Calculated properties

r²SCAN predicts that CrMnFeC in Pna21 has an E_form of 0.09 eV atom⁻¹.
r²SCAN gives a (211)-oriented surface of ScKr2F7 in P4mm (remark: may be polar) a surface energy of 0.38 J/m^2.
HSE06 predicts that YScF6 in Fm-3m has a theoretical minimum direct band gap of 9.37 eV.
r²SCAN gives BaLaSbO5 in P21/c (non-spin-polarized) a crystal density of 5.41 g/cm3 and a cohesive energy E_c of 5.49 eV atom⁻¹.
r²SCAN gives KLiGe2 in I-42d an E_form of -0.25 eV atom⁻¹.
r²SCAN gives Mn4NiSi5 in P212121 a largest atomic magnetic moment of 2.20 μ_B, a magnetic polarization J of 0.73 T, an abs((N_↑ − N_↓)/(N_↑ + N_↓)) at E_F of 63 % and an E(lowest non-FM order) − E(FM) of 13.6 meV per magnetic atom.
r²SCAN gives LaFe2GeC in Cmcm a crystal density of 6.98 g/cm3, an energy above the convex hull of competing phases of 109 meV atom⁻¹, a cohesive energy E_c of 5.22 eV atom⁻¹ and a DOS(E_F) of 0.31 per eV per atom.
r²SCAN predicts that SrLa2ZnO5 in Pna21 has a cell volume per atom of 15.2 Å³/atom.
r²SCAN predicts that GeMoO4 in P2/c has a B_0 of 244 GPa.
derived from VASP (r2SCAN) and from the RPA on formation and cohesion (on r2SCAN's orbitals) predicts that chalcopyrite magnesium silicon nitride in I-42d has an absolute difference between the RPA and DFT formation energies of 0.05 eV atom⁻¹.
r2SCAN+rVV10 gives HfSiF8 in P-4 a cell volume per atom of 14.9 Å³/atom.
r²SCAN predicts that FeIn4Si5 in P3m1 (remark: the magnetic order is undecided) has a net spin moment of 0.01 μB/atom.
r²SCAN predicts that rock-salt VC in Fm-3m has a B_0 of 323 GPa.
r²SCAN predicts that LaTaTcO6 in F-43m has an E_form of -2.79 eV atom⁻¹.
r2SCAN+U gives Li2NiMn2AlO8 in C2/m (remark: the magnetic order is undecided) a net spin moment of 0.50 μB/atom.
PBEsol+DMFT at 600 K with a fixed double counting, paramagnetic gives Zr3Co3Ge2As in P-62m (double counting: fixed, bands: pbesol, kelvin: 600) a theoretical paramagnetic-phase band gap from dynamical mean-field theory of 0.0 eV, a DMFT mass renormalization of 1.69, a DMFT electronic specific heat coefficient per formula unit of 46.8 mJ/(mol K²), a largest long-lived local moment along one axis in paramagnetic DMFT of 0.51 μ_B and a maximum DMFT instantaneous local moment √⟨m_z²⟩ of 1.50 μ_B.
r2SCAN+rVV10 gives zinc-blende cobalt monoselenide a crystal density of 5.54 g/cm3 and a cohesive energy E_c of 4.12 eV atom⁻¹. Experiment gives CoSe (NiAs type, P63/mmc) a density of 7.65 g/cm³. Experiment gives CoSe (P63/mmc) a cohesive energy of 721 kJ/mol (heats of formation).
r2SCAN+rVV10 predicts that strontium orthoborate (Sr3(BO3)2) in R-3c has an elastic shear modulus of 32 GPa and a Young's modulus of 86 GPa.
r²SCAN gives Sm2CrCo3Si4 in P-4m2 a cell volume per atom of 15.5 Å³/atom.
r²SCAN predicts that lithium orthothiogermanate (Li4GeS4) in Pnma has an elastic shear modulus of 18 GPa and a Young's modulus of 45 GPa.
r²SCAN predicts that Sn3Si3Bi in P3 has an E_form of 0.07 eV atom⁻¹.
r²SCAN predicts that Cd6GaCr16GeAsS31 in Cm has a cell volume per atom of 19.4 Å³/atom.
the learned potential PET-MAD, at its own relaxed structure and not DFT's gives Mo7B2 in P4/mbm a V_0 (MLIP-relaxed structure) of 13.63 Å³/atom, a formation energy ΔE_f with structures relaxed and evaluated by a machine-learned interatomic potential of 0.019 eV atom⁻¹ and an energy relative to competing phases from a machine-learning potential at its own optimized geometries of 255 meV atom⁻¹.
r²SCAN gives Ca3RhBi3 in C2/m a net spin moment of 0.00 μB/atom.